| formula | space group | case | theory | remark | result |
|---|---|---|---|---|---|
| W₂OsB₂ | Pnnm | geometry optimized at the r²SCAN level, axis convention c < a < b | HSE06 | - | areal ballistic conductance for transport normal to the (001) plane 0.620 ×10¹⁵ S/m²; areal ballistic conductance for transport normal to the (100) plane 0.407 ×10¹⁵ S/m²; areal ballistic conductance for transport normal to the (010) plane 0.476 ×10¹⁵ S/m²; areal ballistic conductance for transport normal to the (110) plane 0.440 ×10¹⁵ S/m²; areal ballistic conductance for transport normal to the (101) plane 0.586 ×10¹⁵ S/m²; areal ballistic conductance for transport normal to the (011) plane 0.609 ×10¹⁵ S/m² |
| one fluorine atom incorporated on the titanium sublattice of TiSi at 0.8 Å below the Si/Ti-terminated (210) face | - | axes b < c < a, F relaxes off the site | r²SCAN+rVV10 on rescaled rev-vdW-DF2 geometries | the same calculation in rev-vdW-DF2 missed its lab check on pure metals; metastable, as the impurity lies lower away from the site | incorporation energy of F in place of Ti (F supplied by gaseous HF minus ½ H₂, displaced atom going to crystalline Ti) 2.36 eV; segregation energy E_seg with respect to the same type of site at a depth of 5.1 Å (negative if this site is favoured) -1.77 eV |
| gas-phase dissociation SnH2Ph⁺ → SnHPh + H⁺ | - | - | ωB97M-V//ωB97X-D3(BJ) | not checked against measurements | E_diss at 0 K 8.63 eV |
| clean Co(0001) | - | tetrakis(dimethylamido)hafnium adsorbed on a full inhibitor layer of acetylacetone (enol) (bound by Hacac → C5H7O2* + ½ H2; 2.7 per nm²), supercell area of 1.47 nm² | r²SCAN+rVV10 | not checked against measurements | energy change on adsorption of the intact molecule (negative if bound) -0.75 eV |
| oxidation of the Si–Si bond in the silicon cluster model Si(SiH₃)F₂-SiH₃ by HO₂⁻ in aqueous solution | - | multistep oxidation in 1 M etchant with 3 extra explicit solvent waters | DLPNO-CCSD(T)/CBS//B3LYP-D4 plus ωB97M-V/SMD solvation | this method missed its lab check | Gibbs energy of the fourth transition state relative to the separated reactants (Si-O forms, Si-Si breaks, O-O breaks and H transfer, 25 °C) -23.3 kJ/mol; ΔG of the product complex vs. separated reactants (25 °C) -600.2 kJ/mol |
| dissociative electron attachment to gas-phase SiCl₂(OSiH₃) yielding Cl⁻ and SiCl(OSiH₃) | - | - | r²SCAN-D4//ωB97X-D3(BJ) | not checked against measurements | thermochemical reaction threshold ΔE(0 K) -0.48 eV |
| gas-phase reaction C6H5NH2 + cyclo[OSiH2OSiH2OSiH2OSiH2] → C6H5NHSiH2OSiH2OSiH2OSiH2OH | - | second reactant: a molecular model of a siloxane ring of four Si; surface modeled: silica | PW6B95-D3(BJ)//ωB97X-D3(BJ) | not checked against measurements | molar reaction enthalpy ΔrH at T = 298 K 17.3 kJ/mol |
| C₂H₆-adsorbed α-quartz SiO₂ (0001) surface, 9.7 geminal silanol groups/nm² | - | undissociated, 0.70 molecules/nm² | r²SCAN+rVV10 | - | net charge of the adsorbed species by Bader partitioning 0.01 e; adsorption-induced change in vacuum level, ΔE_vac -0.06 eV |